Computed values

Task: estimate the r2SCAN result for orthorhombic Cu5Si2 in Cmcm, no. 63.
Answer: electrons per atom (filled shells, Cu 3d) 9.7, band centre from the Fermi level (filled shells, Cu 3d) -3.60 eV, electrons per atom (filled shells, Si 3p) 3.2 and band centre from the Fermi level (filled shells, Si 3p) -3.92 eV